formula	space group	theory	remark	enthalpy of formation [eV/atom]
Au6InSn	P-6m2, no. 187	PBEsol	-	-0.09
InGa3P2Sb2	R3m, no. 160	r2SCAN	-	-0.24
SnV3C2Ge2	Pmm2, no. 25	optB88-vdW	doubtful: it includes the strain energy of another functional's geometry	0.40
ZrCuPdAu	Pmmm	PBEsol	-	-0.28
In3GaAlSb5	R3m, no. 160	PBEsol	-	-0.08
NbPt2	Cmcm	r2SCAN	-	-0.75
Ga3AlSbP3	Pm, no. 6	r2SCAN	-	-0.44
Sr2Sn4TeS5	C2, no. 5	PBEsol	-	-0.96